DFT results

Calculations on the gas-phase dissociative electron attachment e⁻ + BaMe2 → BaMe⁻ + CH3 with PBE0-D3(BJ)//ωB97X-D3(BJ) (remark: not checked against measurements) yield a thermochemical onset at 0 K of 1.24 eV. With r²SCAN on r²SCAN+rVV10 geometries, we obtain for an F atom (in BF2; bonded to B; one of 2 alike) of reacted BF3 (split into BF2 (on O) and F (on Si)) on dried a-SiO₂ with strained, exposed Si atoms and 1.4 free OH groups per nm² (0.69 nm⁻² coverage) (remark: one small patch, and a learned potential made the glass; the surface is metastable, as it has a lower form; other products may be lower) a Q_Bader of F (ground state) of -0.83 e, a Bader charge on core-ionised F, counting the hole's positive charge of 0.00 e, an adsorbate Bader electron gain in the core-hole state (overstates charge transfer) of 0.14 and a max–min spread in initial-state F 1s chemical shifts among like atoms of 0.23 eV. Calculations on an O atom (bonded to 3 In at 2.05 to 2.13 Å) in low-density amorphous InGaZnO₄ (5.24 g/cm³) (undefected host, quenched structure no. 8) with r2SCAN (remark: such values missed their lab check; a learned potential made the glass) yield a ¹⁷O quadrupole coupling constant (C_Q) of 5.66 MHz and a quadrupole asymmetry parameter η of 0.29. With one-shot HSE06 on r²SCAN+rVV10 orbitals and geometries, we obtain for a free-standing (100) film of 4 cation layers cut from antipolar orthorhombic (Pbca) Hf0.5Zr0.5O2 (indexed on a 10.0 × 5.2 × 5.1 Å cell, Hf and Zr in alternate planes, bare) (remark: not checked against measurements) a surface formation energy (mean of both faces) of 1.84 J/m^2, an energy difference E − Em (m: bulk monoclinic P21/c phase) of 817.0 meV per cation and an energy of the parent bulk crystal relative to the bulk monoclinic (P21/c) phase of 54.8 meV per cation. With r2SCAN, we obtain for an In atom (bonded to 5 O; 2.71 Å from the defect) at interstitial H (charge +1; as a hydroxyl; nearest metals In at 2.5 Å, Zn at 2.5 Å, In at 2.7 Å, In at 2.7 Å and Zn at 2.7 Å) in a-InGaZnO (In:Ga:Zn = 1:1:2) (remark: not checked against measurements; a learned potential made the glass; without the cell's charged background, about 0.2 eV higher per unit of positive charge; with the core hole its sign may differ) a ΔEB(In 1s, initial state) with respect to the pristine-film In average of 0.04 eV and a defect-induced initial-state shift in the In 1s binding energy of the same atom of 0.38 eV. With HSE06 on r²SCAN geometries, we obtain for an O atom (bonded to 3 In and 1 Zn; 3.53 Å from the defect) at an O vacancy holding two H (charge +2; as one H on metal and a hydroxyl; the missing O was bonded to 2 In and 1 Zn; nearest metals In at 2.0 Å, In at 2.1 Å, Zn at 2.3 Å, In at 3.2 Å and Zn at 3.3 Å) in amorphous In-Ga-Zn oxide (In:Ga:Zn = 5:1:3) (remark: such values missed their lab check; a learned potential made the glass) a ¹⁷O quadrupole coupling constant (C_Q) of -0.92 MHz. With transition-state theory on optB88-vdW//r²SCAN+rVV10, we obtain for the reaction O-H* + MoO2Cl2 → O-MoO2Cl* + HCl at a full inhibitor layer of 1-octanethiol (bound by OctSH + OH* → C8H17S* + H2O; 4.5 per nm²), less one molecule per cell, on amorphous Al₂O₃ with 7.2 OH/nm² (A = 1.11 nm², P = 10 Pa) (remark: not checked against measurements; one patch of a glass that a learned potential made; the slab has a lower form; with estimated vibrations) a log10 of the net rate per site in s⁻¹ at 250 °C, ignoring competing reactions of -0.7, a log10 of the net rate per site in s⁻¹ at 400 °C, ignoring competing reactions of -0.6 and a log10 of the net rate per site in s⁻¹ at 550 °C, ignoring competing reactions of -0.5. Calculations on the Oᵢ–Hᵢ center in β-Si₃N₄ (P6₃/m, no. 176) (total magnetic moment 1 μB for q = -2 and 0 μB for q = -3, metastable configuration at q = -3) with r2SCAN (remark: one charge is never the lowest (negative U); the pair isn't bound at some charges; one charge would lose its carrier to a band; such barriers missed their lab check, and real ones can be far lower) yield a ΔEb for electron capture, q = -2 (classical, from potential energy curves along the configuration coordinate) of 0.52 eV. Calculations on the reaction P=O + HF → P(F)-OH of one molecule with one P=O bond in amorphous Si₂₈B₆P₄O₇₅ (BPSG, 3 B : 2 P : 14 Si) (for one 1.45 Å P=O bond chosen for a low-energy transition state, attacked P bonded to 4 O, double-bonded O to 1 P) with PBE0-D3(BJ) on r²SCAN+rVV10 geometries (remark: the glass is a bond-switching model; the highest of 2 saddles; a higher saddle may lie on the way) yield a calculated Eg(Γ) at the transition state of 7.73 eV. Calculations on polar orthorhombic (Pca21) HfO₂ with V on 3.12% of the cation sites and N on 1.56% of the anion sites (no applied stress, one quasirandom Hf₃₁VO₆₃N supercell, lowest-energy route found for polarity inversion of 32 f.u., path unconstrained) with r²SCAN+rVV10 (remark: not checked against measurements) yield an energy barrier to polarisation reversal, ΔEb of 60.2 meV per formula unit. Calculations on the aqueous SiH₂(GeH₃)-GeH₃ + F⁻ reaction (Si–Ge cleavage, SiGe cluster model) (microsolvated by 3 extra waters, 1 mol/L etchant, associative route) with PBE0-D3(BJ)/SMD//B3LYP-D4 (remark: this method missed its lab check; the change with temperature is unreliable; ωB97M-V's barriers for Ge and SiGe are far above those from measured etch rates) yield a log10 of the Eyring rate constant per bond (s⁻¹) at 80 °C and 1 M etchant of -1.5. With HSE06, we obtain for monoclinic HfO₂ of space group P21/c doped with Ta at a 6.25% cation-site fraction and N at a 3.12% anion-site fraction (fully relaxed, single Hf₃₀Ta₂O₆₂N₂ SQS) a ⟨ε^S⟩, static relative permittivity of 17.7, a smallest eigenvalue of the static εr tensor at zero strain change of 14.6, an intermediate principal clamped static permittivity ε^S of 18.6 and a highest principal static k value at fixed strain of 19.8. Calculations on Mg on C's site in 4H-SiC (P63mc) (on the 2a site with 4 Si neighbours at a mean 1.89 Å) with DD-RSH-CAM yield a shortest Mg–C separation, defect charge 0 of 2.09 Å and an off-center displacement of Mg (charge state 0) of 1.36 Å. With r2SCAN, we obtain for Ga-doped SiGe (F-43m, 7.3×10²⁰ cm⁻³, 3.12% of Si sites substituted) (ordered alloy phase, periodic dopants in the neutral charge state, undoped r2SCAN lattice vectors, spin-orbit effects omitted) (remark: not checked against measurements) a band velocity renormalization v/v_undoped at the Fermi surface (corrected for Brillouin-zone folding) of 1, an unfolded spectral weight at the Fermi level of 92 %, a Ga-projected weight of the band at EF of 4.3 % and a projected weight of the undoped band on the atom to be replaced, at the Fermi surface of 1.3 %. With r²SCAN-D4//ωB97X-D3(BJ), we obtain for the gas-phase dissociation Hf(NMe2)(OMe) → Hf(NMe2) + OCH3 (remark: not checked against measurements) a BDE(0 K) of 4.85 eV. Calculations on an isolated pair of neutral S and Cl atoms (lowest electronic state found, head-on collision, by centre-of-mass energy) with scalar-relativistic Hartree-Fock (remark: not checked against measurements) yield an apsis of the collision at 1000 eV of 0.435 Å and an apsis of the collision at 3000 eV of 0.2707 Å.